First-principles data

Task: estimate the LAK on r2SCAN geometries result for a Zn atom (bonded to 4 O; 3.02 Å from the defect) at an O vacancy holding one H (charge +1; as H on metal; the missing O was bonded to 2 Ga and 1 Zn; nearest metals Ga at 1.8 Å, Ga at 1.9 Å, Zn at 2.6 Å, Zn at 3.0 Å and Zn at 3.2 Å) in reduced-density amorphous InGaZnO₄ (ρ = 5.24 g cm⁻³) (remark: such values missed their lab check; a learned potential made the glass; the sign means little, as η is near 1).
Answer: C_Q (e²qQ/h) of ⁶⁷Zn -18.9 MHz

Q: What does DFT-r2SCAN give for a free-standing [101̄0] NW (diameter 0.57 nm) of NTa [No. 187] (modeled as a periodic Ta₆N₆ cell of 12 atoms) (remark: magnetic here, unlike the bulk, perhaps spuriously; not relaxed again in its lowest spin state; another spin state competes)?
A: The largest local magnetic moment on any atom is 0.09 μ_B, the minimum local magnetic moment (negative if antiparallel to the largest) is -0.07 μ_B and the sum of local magnetic moments per 12-atom cell is 0.01 μ_B.

Task: estimate the HSE06 (partly with r2SCAN force constants) + T-matrix and Boltzmann transport result for a Nb atom occupying a C lattice site in 4H-CSi [No. 186] (4H, C(k) site, charge state +2, 1 unpaired electron, off-center Nb, free-carrier scattering neglected, defect concentration 1×10²⁰ cm⁻³, directionally averaged) (remark: the same calculation in r2SCAN missed its lab check on dopants that give free carriers; leaves out scattering by the defect's spin or reorientation; from a small supercell, whose images affect the defect strongly).
Answer: phonon thermal conductivity at 300 K with the defect's mass mismatch but unchanged force constants 184 W/mK

Q: What does DFT-r2SCAN give for wurtzite AlN with Sc on 27.1% of the cation sites ((0001) film at 0% biaxial strain, one quasi-random Al35Sc13N48 cell, single domain) (remark: not checked against measurements)?
A: The elastic constant C11 is 326 GPa, the elastic constant C12 is 145 GPa, the elastic constant C13 is 129 GPa, the elastic constant C33 is 244 GPa and the elastic constant C44 is 104 GPa.

Q: What does r2SCAN+rVV10 give for a free-standing (0001) film of 3 cation layers cut from wurtzite (P63mc) AlN (bare, faces named by its polarization as cut) (remark: not checked against measurements; the film left that phase as it relaxed, and what it became depends on the search)?
A: The average nearest-neighbour bond length in cation plane 1 starting from the polarisation's positive face is 1.811 Å, the average nearest-neighbour bond length in cation plane 2 starting from the polarisation's positive face is 1.811 Å and the average nearest-neighbour bond length in cation plane 3 starting from the polarisation's positive face is 1.811 Å.

Q: What does DFT-r2SCAN give for Se impurity at the Σ9 (221)[11̄0] symmetric tilt grain boundary in face-centered cubic Cu (on a Cu site at a distance of 2.2 Å from the grain boundary plane, 1 solute atom per 0.77 nm² of boundary) (remark: this method missed its lab check)?
A: The segregation energy relative to a substitutional site in bulk Cu (negative = favorable segregation) is -0.37 eV.

Q: What does DFT-r2SCAN give for a substitutional Co atom in Ge (μ_tot(q = -1) = 2 μB, μ_tot(q = -2) = 3 μB) (remark: depends on the cell's size; the carrier changes its orbital on the way; this level is far from its measurements; such barriers missed their lab check, and real ones can be far lower)?
A: The classical thermal barrier for electron capture from the 1D configuration-coordinate model, starting charge state -1 is 0.08 eV, the electron capture barrier from Marcus theory (initial charge state -1) is 0.12 eV and the Marcus barrier for valence-band hole capture by the -2 charge state is 0.85 eV.

Q: What does r2SCAN+rVV10 give for monoclinic (P21/c) Hf0.5Zr0.5O2 with uncompensated vacancies on 3.12% of the O sites (clamped to the polar phase's (111) plane at 0% biaxial strain, in its own lowest orientation, one quasi-random Hf16Zr16O62 cell) (remark: the monoclinic phase is strongly distorted)?
A: The V per cation is 35.16 Å^3 and the in-plane film stress, averaged over the two in-plane directions (tensile > 0) is 3.5 GPa.

Q: What does rev-vdW-DF2 give for the reaction Al(acac)(CH3)* → Al(CH3)* + acac* on Rh(111) (acac: acetylacetonate) (remark: this method puts whole depositions too far uphill)?
A: The reaction energy relative to isolated adsorbed species, without coadsorbate interactions is 1.02 eV.

Task: estimate the DFT-PBEsol result for W cluster with 4 atoms on Ta(110) (no chemical reaction with the support) (remark: the same calculation in r2SCAN+rVV10 missed its lab check).
Answer: energy of the heaped or upright form less the flat-lying form 2.15 eV

Q: What does RPBE ΔSCF on r2SCAN+rVV10 geometries give for a B atom (in B2H5; bonded to 3 H and B, and to 3 Mo of the surface) of reacted B2H6 (split into B2H5 (on Mo) and H (on Mo)) on adsorbate-free Mo(110) (coverage = 0.89/nm2) (remark: its lab check passed, but had no case like this; other products may be lower)?
A: The BE(B 1s) relative to the Fermi edge with single-line experimental calibration is 189.47 eV.

Task: estimate the r2SCAN+rVV10//rev-vdW-DF2 result for the Ru(PF₃)₅ adsorbate on Ru(0001) (remark: the same calculation in rev-vdW-DF2 missed its lab check on binding energies).
Answer: Gibbs adsorption energy within the harmonic approximation at 200 °C and 10 Pa 0.63 eV, Gibbs adsorption energy within the harmonic approximation at 300 °C and 10 Pa 0.91 eV and Gibbs adsorption energy within the harmonic approximation at 400 °C and 10 Pa 1.19 eV